formula; space group; theory; remark; ω_max(Γ) [cm⁻¹]
bismuth gallium oxide (Bi3GaO6); P21/c, monoclinic; r2SCAN; without LO-TO splitting; 557